First-principles data

* SiH2CH2CHCH2* dissociation to SiHCH2CHCH2* and H* on NiSi(010) with mixed Ni/Si termination (indexed with b < a < c): r²SCAN+rVV10//rev-vdW-DF2 (remark: the same calculation in rev-vdW-DF2 missed its lab check) activation barrier relative to the adsorbed reactant 0.25 eV
* elementary step AlH3(N(CH3)3)* → AlH2(N(CH3)3)* + H* over the Al-terminated NiAl(100) slab: r²SCAN+rVV10//rev-vdW-DF2 (remark: the same calculation in rev-vdW-DF2 missed its lab check) activation barrier relative to the adsorbed reactant 0.60 eV, transition-state energy relative to the gas-phase reactant -2.56 eV
* CC(O)CC(CF2)O* → CCCC(CF2)O* + O* step on a η2-CuAl(001) slab with Al/Cu termination, Miller indices referred to axes b < c < a: RPBE//rev-vdW-DF2 (remark: the surface itself rearranges) activation barrier relative to the adsorbed reactant 1.19 eV
* reaction Ru(dmbd)(CO)3* → Ru(dmbd)(CO)2* + CO* on Ru(0001) precovered with 7.5 CO per nm², 1.59 nm² cell, dmbd: 2,3-dimethylbutadiene: rev-vdW-DF2 (remark: this method missed its lab check on clean surfaces' barriers) activation barrier relative to the adsorbed reactant 0.21 eV, transition-state energy relative to the gas-phase reactant -3.11 eV, ΔΔE_TS (covered − clean, each vs. gas phase) 0.45 eV